First-principles data

Task: estimate the PBEsol result for In4GaAs5(100) surface (space group Imm2) (8.6 Å film) (remark: doubtful: it includes the strain energy of another functional's geometry).
Answer: surface formation energy 0.59 J/m²